{"compound": "Cl-doped β-Ga2O3 (C2/m, 1.67% of O sites substituted, 9.5×10²⁰ cm⁻³)", "system": "periodic array of neutral dopants, site beside 3 Ga (1 of them tetrahedral), at the undoped r2SCAN lattice, no spin-orbit coupling", "method": "HSE06 on r2SCAN geometries", "remark": "not checked against measurements", "carrier group velocity at the Fermi surface divided by that of the pristine host band, corrected for the array's zone folding": 1.01, "fraction of spectral weight remaining in the unfolded band at the Fermi surface (FS) [%]": 98, "Cl character of the band at the Fermi surface [%]": 0.9, "projected weight of the undoped band on the atom to be replaced, at the Fermi surface [%]": 0.9}